K₂CuF₅ (space group #123); r2SCAN shifted to the HSE06 gap; onset of direct absorption at 1 per μm 4.32 eV; calculated onset above band gap 0.69 eV; onset of direct absorption at 10 per μm 4.35 eV; direct absorption at 589 nm 0.00 per μm; efficiency of an ideal solar cell 0.5 μm thick by direct absorption 0.0 %
CsRbS₂ (space group #62); r2SCAN+rVV10 shifted to the HSE06 gap; onset of direct absorption at 1 per μm 3.30 eV; calculated onset above band gap 0.55 eV; onset of direct absorption at 10 per μm 4.78 eV; direct absorption at 589 nm 0.00 per μm; efficiency of an ideal solar cell 0.5 μm thick by direct absorption 3.1 %
Mg3NiCl8 (space group R-3m); r2SCAN+U+rVV10 shifted to the HSE06 gap; onset of direct absorption at 1 per μm 4.68 eV; calculated onset above band gap 0.26 eV; onset of direct absorption at 10 per μm 5.20 eV; direct absorption at 589 nm 0.00 per μm; efficiency of an ideal solar cell 0.5 μm thick by direct absorption 0.0 %
clinobarylite (BaBe₂Si₂O₇); r2SCAN shifted to the HSE06 gap; onset of direct absorption at 1 per μm 8.25 eV; calculated onset above band gap 0.61 eV; onset of direct absorption at 10 per μm 8.65 eV; direct absorption at 589 nm 0.00 per μm; efficiency of an ideal solar cell 0.5 μm thick by direct absorption 0.0 %
YAl₂CmO₆ (space group #44); r2SCAN shifted to the HSE06 gap; onset of direct absorption at 1 per μm 5.49 eV; calculated onset above band gap 0.44 eV; onset of direct absorption at 10 per μm 6.49 eV; direct absorption at 589 nm 0.00 per μm; efficiency of an ideal solar cell 0.5 μm thick by direct absorption 0.0 %
Rb₂La₂NpS₆ (space group #12); r2SCAN+rVV10 shifted to the HSE06 gap; onset of direct absorption at 1 per μm 2.91 eV; calculated onset above band gap 0.10 eV; onset of direct absorption at 10 per μm 3.85 eV; direct absorption at 589 nm 0.00 per μm; efficiency of an ideal solar cell 0.5 μm thick by direct absorption 4.0 %
RuC3O3Br2 (space group C2/m); r2SCAN+rVV10 shifted to the HSE06 gap; onset of direct absorption at 1 per μm 3.62 eV; calculated onset above band gap 0.15 eV; onset of direct absorption at 10 per μm 3.70 eV; direct absorption at 589 nm 0.00 per μm; efficiency of an ideal solar cell 0.5 μm thick by direct absorption 0.9 %
C₄H₄BrN₂O₃Rb (space group #14); r2SCAN+rVV10 shifted to the HSE06 gap; onset of direct absorption at 1 per μm 4.48 eV; calculated onset above band gap 0.06 eV; onset of direct absorption at 10 per μm 4.98 eV; direct absorption at 589 nm 0.00 per μm; efficiency of an ideal solar cell 0.5 μm thick by direct absorption 0.0 %
CsLaGeS₄ (space group #11); r2SCAN+rVV10 shifted to the HSE06 gap; onset of direct absorption at 1 per μm 3.80 eV; calculated onset above band gap 0.50 eV; onset of direct absorption at 10 per μm 4.25 eV; direct absorption at 589 nm 0.00 per μm; efficiency of an ideal solar cell 0.5 μm thick by direct absorption 0.4 %
ScBr3 (space group R-3); r2SCAN+rVV10 shifted to the HSE06 gap; onset of direct absorption at 1 per μm 4.39 eV; calculated onset above band gap 0.21 eV; onset of direct absorption at 10 per μm 4.46 eV; direct absorption at 589 nm 0.00 per μm; efficiency of an ideal solar cell 0.5 μm thick by direct absorption 0.0 %
Rb₂Np(PO₄)₂ (space group #147); r2SCAN shifted to the HSE06 gap; onset of direct absorption at 1 per μm 4.18 eV; calculated onset above band gap 0.14 eV; onset of direct absorption at 10 per μm 5.62 eV; direct absorption at 589 nm 0.00 per μm; efficiency of an ideal solar cell 0.5 μm thick by direct absorption 0.0 %
Li2CdFeCl6 (space group P1); r2SCAN+U shifted to the HSE06 gap; onset of direct absorption at 1 per μm 4.66 eV; calculated onset above band gap 0.87 eV; onset of direct absorption at 10 per μm 5.18 eV; direct absorption at 589 nm 0.00 per μm; efficiency of an ideal solar cell 0.5 μm thick by direct absorption 0.0 %
BaMgS₂ (space group #63); r2SCAN+rVV10 shifted to the HSE06 gap; onset of direct absorption at 1 per μm 4.14 eV; calculated onset above band gap 0.92 eV; onset of direct absorption at 10 per μm 4.80 eV; direct absorption at 589 nm 0.00 per μm; efficiency of an ideal solar cell 0.5 μm thick by direct absorption 0.1 %
Rb3K(CO3)2 (space group P-3m1); r2SCAN shifted to the HSE06 gap; onset of direct absorption at 1 per μm 6.70 eV; calculated onset above band gap 1.57 eV; onset of direct absorption at 10 per μm 8.26 eV; direct absorption at 589 nm 0.00 per μm; efficiency of an ideal solar cell 0.5 μm thick by direct absorption 0.0 %
Ca₄Nb₂O₉ (space group #2); r2SCAN shifted to the HSE06 gap; onset of direct absorption at 1 per μm 4.74 eV; calculated onset above band gap 0.67 eV; onset of direct absorption at 10 per μm 5.16 eV; direct absorption at 589 nm 0.00 per μm; efficiency of an ideal solar cell 0.5 μm thick by direct absorption 0.0 %
Ba₂Gd(BO₃)₂Cl (space group #11); r2SCAN shifted to the HSE06 gap; onset of direct absorption at 1 per μm 6.08 eV; calculated onset above band gap 0.32 eV; onset of direct absorption at 10 per μm 6.92 eV; direct absorption at 589 nm 0.00 per μm; efficiency of an ideal solar cell 0.5 μm thick by direct absorption 0.0 %